Computed values

According to harmonic transition-state theory on rev-vdW-DF2, the surface reaction CCCHCHO(ads) + O(ads) → CCCHCO(ads) + OH(ads) on Rh(100) (remark: this method missed its lab check on barriers) has a 200 °C forward rate constant per site at unit coverages, log10(k/s⁻¹) of -1.7, a 300 °C forward rate constant per site at unit coverages, log10(k/s⁻¹) of 0.8, a 400 °C forward rate constant per site at unit coverages, log10(k/s⁻¹) of 2.6 and a log10(k_rev/s⁻¹) at 300 °C, per site at unit coverages of -0.1.

At the harmonic transition-state theory on RPBE//rev-vdW-DF2 level, the reaction Al(CH3)3Cl* → Al(CH3)3* + Cl* on Ru(0001) (remark: a bond is so stretched that an adsorbate may be little more than its pieces; only an estimate, as no saddle converged) shows a log10 of the forward rate constant in s⁻¹ at 200 °C of 9.9, a log10 of the forward rate constant in s⁻¹ at 300 °C of 10.4 and a log10 of the forward rate constant in s⁻¹ at 400 °C of 10.8.

According to harmonic transition-state theory on rev-vdW-DF2, transfer of the cyclo-CCHCHCHCH ligand from the Ir adatom of Ir(cyclo-CCHCHCHCH)* to the Ir(100) surface (remark: this method missed its lab check on barriers; an adsorbate's ring lies on the surface, and has nearly left its metal) has a log10 of the forward rate constant in s⁻¹ at 200 °C of 7.5, a log10 of the forward rate constant in s⁻¹ at 300 °C of 8.5 and a log10 of the forward rate constant in s⁻¹ at 400 °C of 9.2.